DFT results

Within r²SCAN, LiIr2Ge (Fm-3m) is found to have a calculated energy gap of 0.00 eV.
Within r²SCAN, titanium disilicide (TiSi2) (I4_1/amd) is found to have a D_calc of 4.07 g/cm3, a ΔE vs. competing phases of -16 meV per atom, a cohesive energy of 5.22 eV per atom and a density of states at the Fermi level of 0.28 per eV per atom. As measured, TiSi2 (orthorhombic, pseudo-tetragonal) has a density of 3.85 g/cm³ (X-ray density).
the PdPtIn2(101) surface (Cmcm) was studied in r²SCAN, where its vacuum work function equals 4.46 eV.
the LiCu2B3S6(110) surface (I-42d) (against: water) was studied in HSE06, as a correction to r²SCAN+rVV10, where its IP_HSE06 equals 5.90 eV and its EA (HSE06) equals 3.10 eV.
Within derived from HSE06, and from the study of self-trapping (r²SCAN, with the carrier's self-interaction removed), with any spin-orbit correction, cubic tin tungstate is found to have a calculated Eg (incl. any SOC shift) − small electron polaron level depth of 2.10 eV.
Within r²SCAN+D4, GeH2TeO6 (P1) is found to have a D_calc of 4.83 g/cm3 and a ΔE vs. competing phases of 72 meV per atom.
the Be2GeSiBN5(11-1) surface (C2) was studied in r²SCAN (remark: may be polar), where its specific surface energy equals 2.78 J m⁻².
Within HSE, Nd2ThO4Te (P4/mmm) (remark: without spin-orbit coupling) is found to have a smallest vertical energy difference, up to 5 eV, between the electron band and the next band near the conduction band edge in HSE06 of 1.07 eV.